Computed values

Q: What does r²SCAN-D4//ωB97X-D3(BJ) give for electron-impact ion-pair formation from gas-phase La(SiH3)3 yielding rearranged La(SiH3)2⁺ and the SiH3⁻ anion (remark: not checked against measurements)?
A: The E_th (thermochemical, 0 K) is 6.19 eV.

Q: What does PBE0-D3(BJ)//ωB97X-D3(BJ) give for gaseous Zr(OEt)2 (name: diethoxozirconium) (remark: not checked against measurements)?
A: The first VDE of the corresponding monoanion is 0.58 eV.

Task: estimate the LAK ΔSCF on r²SCAN geometries result for a Ga atom (neighbours O at 1.90, 1.92, 1.94, 1.97 and 2.02 Å; nearest metal Ga at 2.83 Å) in a-InGaZnO4 (cooling rate 270 K/ps) (defect-free, quenched sample 6) (remark: not checked against measurements; a learned potential made the glass).
Answer: gallium 2p core-level binding energy minus its mean value in the film without defects 0.16 eV

Task: estimate the r²SCAN+rVV10 result for HNEtMe adsorbed on fluorinated monoclinic HfO2(-111), with 18.3 F per nm² (coverage 0.76 per nm², intact) (remark: the surface is metastable, as it has a lower form; a bond of the surface opens).
Answer: Bader charge on the adsorbate (net, positive for electron loss) 0.21 e and change in vacuum level on adsorption -1.71 eV

Q: What does ωB97X-D3(BJ) give for the gas-phase oxidative addition of CH3CH2I to Mo(CO)5 to form Mo(C2H5)I(CO)5?
A: The ΔS‡(298 K, 1 bar) relative to separated reactants on the singlet surface is -171.6 J/(mol K) and the ZPVE term in the enthalpy barrier for the singlet channel with respect to infinitely separated reactants is 0.0 kJ mol⁻¹.

Task: estimate the DFT-HSE06 result for V_O near the a-Al2O3/a-SiO2 interface (2.1 Å into the amorphous Al2O3 from interface 2, at a site bonded to 3 Al) (remark: one site in one model).
Answer: net spin moment, q = +1 1 μB, R_min(Al-Al) across the vacancy (charge +1) 2.89 angstrom and highest Hirshfeld atomic spin density, on Al, q = +1 0.34 μB

Task: estimate the DFT-r2SCAN result for the In-Zn pair (In on Ag's site and Zn on Ag's site) in Ag (space group Fm-3m) (108-site supercell, 4.13 Å apart, on lattice sites 4.11 Å apart, sharing 4 host neighbours) (remark: this method missed its lab check on indium's pairs in Cu and Ag).
Answer: binding energy E_b (positive values indicate an attractive interaction) -0.008 eV

Q: What does r²SCAN+rVV10//rev-vdW-DF2 give for SiBr3Cl adsorbed on Si-terminated ZrSi2(021) (axes c < a < b) (remark: the same calculation in rev-vdW-DF2 missed its lab check on binding energies)?
A: The ΔG of adsorption at 200 °C and a pressure of 10 Pa, harmonic adsorbate model is 0.82 eV, the ΔG of adsorption at 300 °C and a pressure of 10 Pa, harmonic adsorbate model is 1.08 eV and the ΔG of adsorption at 400 °C and a pressure of 10 Pa, harmonic adsorbate model is 1.33 eV.

Task: estimate the B2GP-PLYP-D3(BJ)//ωB97X-D3(BJ) result for gaseous Ni(C2H4)(CO) (name: carbonyl(ethylene)nickel) (remark: not checked against measurements).
Answer: EA (vertical) 0.16 eV

Q: What does PBE0-D3(BJ)//ωB97X-D3(BJ) give for dissociative attachment of a free electron to an isolated SrCl molecule producing Sr and Cl⁻ (remark: not checked against measurements)?
A: The E_th (thermochemical, 0 K) is 0.83 eV.

Q: What does r²SCAN+rVV10 give for B-site Zn substitutional in a freestanding hexagonal BN sheet (remark: depends on the cell's size; not checked against measurements)?
A: The formation energy when neutral (from hcp Zn and α-B) is 6.83 eV.

Task: estimate the r²SCAN ΔSCF on r²SCAN+rVV10 geometries result for a Mo atom (in F5Mo; bonded to 5 F, and to 2 W of the surface) of the adsorbed product of the step MoF6 → MoF5* + F* on clean W(110) (coverage 0.88 per nm²) (remark: its lab check passed, but had no case like this; its calibration, in a metal, may not carry over; the product may have lower forms; about the mean of a spin-split line; less sure for a transition metal in a compound).
Answer: binding energy E_b of the molybdenum 3d5/2 level with respect to the Fermi energy after calibration to one experimental line 228.99 eV

Task: estimate the ωB97X-D3(BJ) result for gaseous LaMe3 (name: trimethyllanthanum).
Answer: ZPE 2.678 eV

Q: What does DFT-r2SCAN give for Ti-site Fe in Al3Ti (space group I4/mmm) (rich limits set by the pure elements or spontaneous vacancies, ignoring other compounds) (remark: not checked against measurements)?
A: The dissolution energy of Fe from bulk Fe (Ti-rich) is 1.49 eV and the dissolution energy of Fe from bulk Fe (Al-rich) is -0.26 eV.

Q: What does ωB97M-V//ωB97X-D3(BJ) give for gaseous PI⁺ (cation of: phosphorus monoiodide)?
A: The spin multiplicity of the lowest electronic state is 2.

Q: What does DD-r²SCAN give for Al-site Ru in corundum (Al2O3) (net spin 2 μB at charge -3 and 1 μB at charge -4, in a metastable form at charge -3) (remark: one charge is never the lowest (negative U); an unsure charge correction; one vibration describes it poorly; such values missed their lab check)?
A: The Huang-Rhys parameter for charge state -3, from the relaxed geometry of charge state -4 is 74, the effective phonon energy ħΩ in charge state -3, along the -3/-4 configuration coordinate is 41 meV, the effective phonon energy ħΩ in charge state -4, along the -3/-4 configuration coordinate is 51 meV and the spectral width of the emission at T = 0 K (h⁺ capture, initial q = -4) is 0.56 eV.